First-principles data

CsPbAlTe3 in Cmcm; r2SCAN+rVV10; NN Al–Te separation: 2.59 angstrom; NN Pb–Te separation: 3.17 angstrom; NN Cs–Te separation: 3.85 angstrom
IrAlSi in Amm2; r2SCAN meta-GGA; NN Ir–Si separation: 2.40 angstrom; NN Ir–Al separation: 2.50 angstrom
LiGaI3 in P21/m; r2SCAN+rVV10; first-neighbor distance r(Ga–Ga): 2.43 angstrom; NN Ga–I separation: 2.61 angstrom; NN Li–I separation: 2.92 angstrom
TiSbS2 in R-3m; r2SCAN meta-GGA; NN Ti–S separation: 2.43 angstrom; NN Sb–S separation: 2.75 angstrom
Mg6IrAg3 in P21/m; r2SCAN meta-GGA; NN Mg–Ir separation: 2.66 angstrom; NN Mg–Ag separation: 2.75 angstrom; first-neighbor distance r(Mg–Mg): 2.83 angstrom
YRh3Si2 in P6/mmm; r2SCAN meta-GGA; NN Rh–Si separation: 2.41 angstrom; NN Y–Si separation: 3.17 angstrom
monazite-type PbSeO4; r2SCAN meta-GGA; NN Se–O separation: 1.64 angstrom; NN Pb–O separation: 2.56 angstrom
LaZn3 in Cmcm; r2SCAN meta-GGA; first-neighbor distance r(Zn–Zn): 2.49 angstrom; NN La–Zn separation: 3.10 angstrom
BaHfWN4 in P21/m; r2SCAN meta-GGA; NN W–N separation: 1.79 angstrom; NN Hf–N separation: 2.13 angstrom; NN Ba–N separation: 2.56 angstrom
KBa2BiO5 in Immm; r2SCAN meta-GGA; NN Bi–O separation: 2.11 angstrom; NN Ba–O separation: 2.57 angstrom; NN K–O separation: 3.21 angstrom
LaRh2P2 in I4/mmm; r2SCAN meta-GGA; NN Rh–P separation: 2.34 angstrom; NN La–P separation: 3.15 angstrom
In7Ga3Sn2 in P2/m; r2SCAN meta-GGA; first-neighbor distance r(Ga–Ga): 2.48 angstrom; NN Ga–Sn separation: 2.77 angstrom; NN In–Ga separation: 2.86 angstrom; first-neighbor distance r(In–In): 3.01 angstrom
C9H10NO9Tb in P-1; r2SCAN+rVV10; NN H–O separation: 0.97 angstrom; NN N–H separation: 1.03 angstrom; NN H–C separation: 1.08 angstrom; NN C–O separation: 1.24 angstrom; NN N–C separation: 1.36 angstrom; first-neighbor distance r(C–C): 1.37 angstrom
Y3Ge2S in Immm; r2SCAN meta-GGA; NN Y–S separation: 2.85 angstrom; NN Y–Ge separation: 2.88 angstrom
Hf5NiSn3 in P63/mcm; r2SCAN meta-GGA; NN Hf–Ni separation: 2.59 angstrom; first-neighbor distance r(Hf–Hf): 2.89 angstrom; NN Hf–Sn separation: 2.95 angstrom
KTl2SrBr5 in Cmc21; r2SCAN+rVV10; NN Sr–Br separation: 3.01 angstrom; NN K–Br separation: 3.08 angstrom; NN Tl–Br separation: 3.23 angstrom
K4NaCe3O8 in R-3m; r2SCAN+U; NN Ce–O separation: 2.29 angstrom; NN Na–O separation: 2.51 angstrom; NN K–O separation: 2.69 angstrom
AlH4 in P-31m; r2SCAN+rVV10; first-neighbor distance r(H–H): 0.74 angstrom; NN Al–H separation: 1.74 angstrom
CoInSn4 in C2/c; r2SCAN meta-GGA; NN Co–Sn separation: 2.65 angstrom; first-neighbor distance r(In–In): 3.07 angstrom
Cs2Mn3S4 in Ibam; r2SCAN+rVV10; NN Mn–S separation: 2.39 angstrom; NN Cs–S separation: 3.55 angstrom
C7H8N2O in P21; r2SCAN+rVV10; NN H–N separation: 1.01 angstrom; NN C–H separation: 1.08 angstrom; NN C–O separation: 1.25 angstrom; first-neighbor distance r(C–C): 1.39 angstrom
SrMgIn2Al in I-4m2; r2SCAN meta-GGA; first-neighbor distance r(In–In): 2.84 angstrom; NN In–Al separation: 2.85 angstrom; NN Mg–In separation: 2.85 angstrom; NN Sr–In separation: 3.55 angstrom
RbAlBr4 in Pnma; r2SCAN+rVV10; NN Al–Br separation: 2.30 angstrom; NN Rb–Br separation: 3.48 angstrom
NaBeVSe3 in Cmcm; r2SCAN meta-GGA; NN Be–Se separation: 2.23 angstrom; NN V–Se separation: 2.57 angstrom; NN Na–Se separation: 3.01 angstrom